DFT results

## Ru segregant at the coincidence interface between Rh(111) and β-Si3N4(0001), interfacial solute density of one atom per 1.56 nm², 25:3 surface cells in coincidence at 30°, Si3N4 side strained by 2% and 2%
r2SCAN meta-GGA results
remark: not checked against measurements; an idealized interface, with no sites tried inside the Si3N4; the host has moments that may be an artifact
E_seg^FS, solute from a bulk substitutional site in Rh to the Rh fracture surface (negative = binding): -0.16 eV

## S segregated to the coincidence interface between Rh(111) and Ti(0001), A = 1.00 nm² per solute, coincidence lattice of 16:13 surface meshes, azimuthal rotation 13.9°, Ti strained by 1.6% and 1.6%
r2SCAN meta-GGA results
remark: not checked against measurements; an idealized interface, with no sites tried inside the Ti; a lower, rearranged form isn't counted; the conductor would break within itself first
E(solute on Ti fracture surface) − E(substitutional solute in bulk Rh): -4.63 eV

## Sn at the Σ11 (113)[1-10] symmetric tilt grain boundary of fcc Rh, solute coverage of one atom per 0.84 nm²
r2SCAN meta-GGA results
remark: not checked against measurements
segregation energy to the free surface, referenced to a substitutional solute in bulk Rh, most favourable site on either fracture surface (negative favours segregation): -1.62 eV

## interfacial Cl in the Rh(111)/SiO2(0001) coincidence interface (crystalline SiO2, α-quartz structure, O-terminated), interfacial solute density of one atom per 0.81 nm², 13:4 surface cells in coincidence at 13.9°, SiO2 side strained by -1.5% and -1.5%
r2SCAN meta-GGA results
remark: not checked against measurements; an idealized interface, with no sites tried inside the SiO2; a lower, rearranged form isn't counted; the host has moments that may be an artifact; the fracture surfaces are metastable; the bare oxygen-rich face may have a lower form
E_seg^FS, solute from a bulk substitutional site in Rh to the Rh fracture surface (negative = binding): -6.39 eV

## Si at the coincidence interface of Rh(111) with Si-terminated 3C-SiC(111), one solute atom per 0.75 nm², matched at 4:3 surface cells, rotated by 30°, SiC strained by 0.7% and 0.7%
r2SCAN meta-GGA results
remark: not checked against measurements; an idealized interface, with no sites tried inside the SiC; the conductor would break within itself first
E_seg^FS, solute from a bulk substitutional site in Rh to the Rh fracture surface (negative = binding): -0.60 eV

## Cl at the Rh/TiN coincidence phase boundary with (111) planes facing each other and Ti-terminated TiN, interfacial solute density of one atom per 1.00 nm², 16:13 surface cells in coincidence at 13.9°, TiN side strained by -0.4% and -0.4%
r2SCAN meta-GGA results
remark: not checked against measurements; an idealized interface, with no sites tried inside the TiN; the conductor would break within itself first
E_seg^FS, solute from a bulk substitutional site in Rh to the Rh fracture surface (negative = binding): -4.99 eV

## Si at the coincidence interface of Rh(111) with two sheets of graphene, one solute atom per 0.81 nm², matched at 13:16 surface cells, rotated by 13.9°, graphene strained by -1.6% and -1.6%
r²SCAN+rVV10 results
remark: not checked against measurements; an idealized interface, with no sites tried inside the graphene; the host has moments that may be an artifact
free-surface segregation energy from a substitutional site in bulk Rh (negative if bound) (solute on the graphene fracture surface): 5.66 eV

## S at the coincidence interface of Rh(111) with N-terminated wurtzite AlN(000-1), one solute atom per 0.75 nm², matched at 4:3 surface cells, rotated by 30°, AlN strained by -0.1% and -0.1%
r2SCAN meta-GGA results
remark: not checked against measurements; an idealized interface, with no sites tried inside the AlN
E_seg^FS, solute from a bulk substitutional site in Rh to the Rh fracture surface (negative = binding): -3.51 eV